When Sn$_{2}$Ca$_{6}$NH in Fm$\bar{3}$m, No. 225 is calculated with DFT-r2SCAN, the bulk modulus is 46 GPa. We ran r2SCAN+rVV10 on CsGeTe$_{2}$ in P2$_{1}$/c, No. 14 and found that its bulk modulus is 11 GPa. When ScNb3O in P4/mmm is calculated with DFT-PBEsol, the bulk modulus is 174 GPa. We ran r2SCAN+rVV10 on Sn$_{3}$Ge$_{4}$Si in C2, No. 5 and found that its bulk modulus is 63 GPa. We ran r2SCAN+rVV10 on TmKS$_{2}$ in R$\bar{3}$m, No. 166 and found that its bulk modulus is 52 GPa. When Lu2TlC in R-3m is calculated with DFT-r2SCAN, the bulk modulus is 81 GPa. We ran r2SCAN+rVV10 on Pr2Sn2O7 in Fd-3m and found that its bulk modulus is 183 GPa. When Be$_{4}$PtMg in F$\bar{4}$3m, No. 216 is calculated with DFT-r2SCAN, the bulk modulus is 148 GPa. We ran DFT-PBEsol on MoNb$_{4}$Sc$_{4}$C$_{4}$N$_{5}$ in P$\bar{3}$m1, No. 164 and found that its bulk modulus is 274 GPa. We ran DFT-r2SCAN on Zn$_{3}$Ca$_{2}$Ba$_{2}$As$_{3}$F$_{5}$ in P4/nmm, No. 129 and found that its bulk modulus is 63 GPa. When Bi$_{2}$RbCs in P2$_{1}$, No. 4 is calculated with DFT-r2SCAN, the bulk modulus is 11 GPa. We ran r2SCAN+U on Cu2Pd3O8 in Pmn21 and found that its bulk modulus is 146 GPa. We ran r2SCAN+U on Rh$_{2}$FeO$_{4}$ in I4$_{1}$/amd, No. 141 and found that its bulk modulus is 196 GPa. When KNaTa2Si4O14 in Pc is calculated with DFT-r2SCAN, the bulk modulus is 88 GPa. When GaInSe$_{3}$ in Cm, No. 8 is calculated with r2SCAN+rVV10, the bulk modulus is 33 GPa. We ran r2SCAN+rVV10 on NdScTe6 in C2/m and found that its bulk modulus is 45 GPa. We ran DFT-PBEsol on AuPd$_{2}$Ba$_{2}$ in Cmce, No. 64 and found that its bulk modulus is 57 GPa. We ran r2SCAN+rVV10 on Sn$_{7}$Hf$_{3}$Pb$_{10}$O$_{30}$ in R3, No. 146 and found that its bulk modulus is 48 GPa. When Na2HoF5 in C222 is calculated with DFT-r2SCAN, the bulk modulus is 56 GPa. We ran r2SCAN+rVV10 on BiPtBa in P$\bar{6}$m2, No. 187 and found that its bulk modulus is 57 GPa. We ran DFT-PBEsol on In$_{3}$Mg$_{2}$Li in P4/mmm, No. 123 and found that its bulk modulus is 40 GPa. We ran DFT-r2SCAN on Ru$_{3}$Ba$_{2}$O$_{9}$ in I23, No. 197 and found that its bulk modulus is 93 GPa. We ran DFT-PBEsol on Ti$_{4}$As$_{3}$ in I$\bar{4}$3d, No. 220 and found that its bulk modulus is 146 GPa. When CrAlF$_{6}$ in R$\bar{3}$, No. 148 is calculated with r2SCAN+U, the bulk modulus is 43 GPa.